| compound | symmetry | system | theory | remark | result |
|---|---|---|---|---|---|
| amorphous GaZnO_x (Ga/Zn = 1/1) | - | Zn atom (bonded to 4 O; 3.65 Å from the defect) (the lower in coupling of 2 such) at an O vacancy holding two H (charge +2; as one H on metal and a hydroxyl; the missing O was bonded to 2 Ga and 2 Zn; nearest metals Ga at 1.8 Å, Zn at 2.6 Å, Zn at 2.9 Å, Ga at 3.0 Å and Zn at 3.1 Å) | LAK on r2SCAN geometries | such values missed their lab check; a learned potential made the glass | ⁶⁷Zn quadrupole coupling constant (C_Q) -30.0 MHz |
| LaPdPb | P-62m | relaxed using the r2SCAN functional | r2SCAN with spin–orbit coupling | - | average Fermi velocity 3.95 ×10⁵ m/s |
| the reaction Mo((CH3)3CN)(N(CH3)2)* → Mo(N(CH3)2)* + (CH3)3CN* on Mo/N-terminated β-Mo2N(001) | - | - | harmonic transition-state theory on RPBE//rev-vdW-DF2 | the program warned about an electronic state; a much lower path may exist; an earlier saddle may be higher | decadic logarithm of the forward rate coefficient in s⁻¹ at 200 °C -5.5; decadic logarithm of the forward rate coefficient in s⁻¹ at 300 °C -2.3; decadic logarithm of the forward rate coefficient in s⁻¹ at 400 °C 0.0 |
| asymmetric 48.2° grain boundary (5 -7 1)/(-1 -1 1) (Σ15) in L12 Zr3Al | - | - | LAK + Landauer transport | the same calculation in r2SCAN missed its lab check on pure metals' clean boundaries | area-specific resistance 2.73 fΩ m²; average probability that an electron coming from the (5 -7 1) grain is reflected 59.2 %; average probability that an electron coming from the (-1 -1 1) grain is reflected 57.7 %; specific Landauer conductance (per unit area) 0.2138 ×10¹⁵ S/m² |
| pseudomorphic Pt on Nb(110) | - | 1 monolayer | r2SCAN+rVV10 | - | work function, φ 4.56 eV; minimum first-layer–substrate Nb distance 2.68 Å; Bader charge per atom in the first layer -0.58 e; abs(m_s) per atom in the topmost layer, Hirshfeld partitioning 0.00 μB; surface-layer d-band centre with respect to the Fermi level -2.56 eV |
| non-crystalline Si3N4 with 4.3 surface NH2 and 4.3 surface NH per square nanometer | - | reaction N-[C4H8O]* + Ru(EtCp)(dmpd) → N-Ru(EtCp)* + [C4H8O]dmpd* (Ru(EtCp)(dmpd) = (2,4-dimethylpentadienyl)(ethylcyclopentadienyl)ruthenium) at a full inhibitor layer of butanal (bound by butanal → C4H8O*; 0.9 per nm²), 1.16 nm² surface unit cell, gas-phase pressure of 10 Pa | transition-state theory on optB88-vdW//r2SCAN+rVV10 | not checked against measurements; crowded by its periodic images; from a constrained structure, not a true saddle; its edge-sharing tetrahedra may be unusually reactive; one patch of a glass that a learned potential made; the slab has a lower form; with estimated vibrations | lg(k/s⁻¹) for the reaction starting from the adsorbed state, 250 °C -46.8 |
| W (110), bare | - | reaction HfCp2Me2 → Hf(C5H5)2Me* + Me* (HfCp2Me2 = bis(cyclopentadienyl)dimethylhafnium) at a full inhibitor layer of butanal (bound by butanal → C4H7O* + ½ H2; 4.0 per nm²), 1.48 nm² surface unit cell, gas-phase pressure of 10 Pa | transition-state theory on r2SCAN+rVV10 | not checked against measurements; from a constrained structure, not a true saddle; other bonds change too; the inhibitors move aside, over an unknown barrier; the top may be a constrained point on the way into the layer; with estimated vibrations | Arrhenius activation energy of the reaction from the adsorbed state at 250 °C 0.27 eV; log10 A (s⁻¹), reaction from the adsorbed state, 250 °C 12.1; lg(k/s⁻¹) for the reaction starting from the adsorbed state, 250 °C 9.4; log10 of the reactive sticking coefficient at 250 °C -4.5 |
| underdense amorphous InGaZnO4 of density 5.24 g/cm³ | - | metal with a share of the trapped electrons at an O vacancy (charge 0) | HSE06 ΔSCF on r2SCAN geometries | not checked against measurements; a learned potential made the glass; some sites include a lasting rearrangement of the glass | mean In 3d core-level binding-energy shift over 19 In sites (relative to the In mean in the defect-free film) -0.12 eV; minimum In 3d core-level binding-energy shift over 19 In sites (relative to the In mean in the defect-free film) -0.79 eV; ΔBE(In 3d) relative to the In mean in the defect-free film (max of 19 In sites) 0.80 eV; In 3d XPS BE shift variability between sites where the probed atom is In (1 SD, n = 19) 0.41 eV; mean In 3d core-level binding-energy shift over the 9 sites bonded to 3 O (relative to the In mean in the defect-free film) -0.08 eV; mean In 3d core-level binding-energy shift over the 9 sites bonded to 4 O (relative to the In mean in the defect-free film) -0.26 eV |
| iridium monosilicide (IrSi) | Pnma | iridium self-interstitial | DFT (r2SCAN) | this method missed its lab check on diffusion in compounds; the perfect crystal would probably distort at 0 K; the crystal distorts easily, so it may depend on the cell | activation energy for migration along [010] 1.80 eV |
| W native oxide, modeled as a-WO3 with 4.1 OH/nm² | - | reaction O-H* + MoO2Cl2 → O-MoOCl2(OH)*, 1.46 nm² surface unit cell | r2SCAN+rVV10 | this method missed its lab check on barriers; one patch of a glass that a learned potential made | activation energy E_a referenced to the adsorbed state 0.30 eV; E_TS relative to the separated reactants -0.46 eV |
| missing oxygen atom in amorphous In-Ga-Zn oxide with In, Ga and Zn in the atomic ratio 1:1:4 | - | model 2 (156 atoms/cell) | HISS + transition-state theory with r2SCAN prefactors | a learned potential made the glass; not checked against measurements; corrected for the glass's own relaxation | log D (base 10, D in cm²/s) for the +2 charge state at 100 °C -24.9; log D (base 10, D in cm²/s) for the +2 charge state at 200 °C -19.4; log D (base 10, D in cm²/s) for the +2 charge state at 300 °C -15.9; log D (base 10, D in cm²/s) for the +2 charge state at 400 °C -13.3 |
| NiAl | Pm-3m | Sb on Al's site | LAK + defect scattering theory | not checked against measurements | residual resistivity increase per at.% of defects, dilute limit 1.89 μΩ cm per at.% |